Computed values

Formula  Case  Method  Remark  Result
reaction RhCp(CO)2* → Rh(CO)2* + (Cp)* on Rh(211) precovered with 11.2 H per nm²  1.78 nm² cell  harmonic transition-state theory on optB88-vdW//rev-vdW-DF2  the same calculation in rev-vdW-DF2 missed its lab check on clean surfaces' barriers; an adsorbate's ring lies on the surface, and has nearly left its metal; only an estimate, as no saddle converged; may be too fast, as any rise to the separated fragments isn't counted  log10 of the forward rate constant in s⁻¹ (200 °C) 6.4; log10 of the forward rate constant in s⁻¹ (300 °C) 7.6; log10 of the forward rate constant in s⁻¹ (400 °C) 8.4
(CH3)2NNH2(ads) → CH3N(CH2)NH2(ads) + H(ads) on Ir(111) at a PF3 precoverage of 2.9 nm⁻²  1.03 nm² cell  harmonic transition-state theory on optB88-vdW//rev-vdW-DF2  the same calculation in rev-vdW-DF2 missed its lab check on clean surfaces' barriers; may be too fast, as any rise to the separated fragments isn't counted  log10 of the forward rate constant in s⁻¹ (200 °C) 2.8; log10 of the forward rate constant in s⁻¹ (300 °C) 4.5; log10 of the forward rate constant in s⁻¹ (400 °C) 5.8
reaction chd* → cyclo[CH2CHCHCHCHCH]* + H* on Ru(0001) precovered with 1.3 dmbd per nm²  1.59 nm² cell, chd: 1,3-cyclohexadiene, dmbd: 2,3-dimethylbutadiene  harmonic transition-state theory on RPBE//rev-vdW-DF2  may be too fast, as any rise to the separated fragments isn't counted  log10 of the forward rate constant in s⁻¹ (200 °C) 12.3; log10 of the forward rate constant in s⁻¹ (300 °C) 12.4; log10 of the forward rate constant in s⁻¹ (400 °C) 12.5
reaction MoHCp(CO)3* + H* → MoH(CO)3* + CpH* on Mo(110) precovered with 11.4 H per nm²  1.75 nm² cell  harmonic transition-state theory on r2SCAN+rVV10//rev-vdW-DF2  the same calculation in rev-vdW-DF2 missed its lab check on clean surfaces' barriers; it may split as it lands; the barrier may be far too high, as the path may not begin at the reactant's lowest pose; the path's real top is probably higher; only an estimate, as no saddle converged; may be too fast, as any rise to the separated fragments isn't counted  log10 of the forward rate constant in s⁻¹ (200 °C, per site at unit coverages) -34.7; log10 of the forward rate constant in s⁻¹ (300 °C, per site at unit coverages) -26.1; log10 of the forward rate constant in s⁻¹ (400 °C, per site at unit coverages) -20.1